First-principles data

| crystal | method | remark | log10 k$_{f}$(200 °C) in s⁻¹ | log10 k$_{f}$(300 °C) in s⁻¹ | log10 k$_{f}$(400 °C) in s⁻¹ | log10 of the backward rate constant in site⁻¹ s⁻¹ at 300 °C and unit coverages |
|---|---|---|---|---|---|---|
| *SiBr$_{2}$I → *SiBr$_{2}$ + *I on t-MoSi$_{2}$(112) (tetragonal phase, Si-terminated) | harmonic transition-state theory on RPBE//rev-vdW-DF2 | the saddle is mainly another motion than the bond's breaking | 8.3 | 9.0 | 9.5 | 6.3 |
| the reaction CHNH2* → NH2* + CH* on Co(0001) | harmonic transition-state theory on RPBE//rev-vdW-DF2 | - | 5.8 | 7.1 | 8.1 | 2.4 |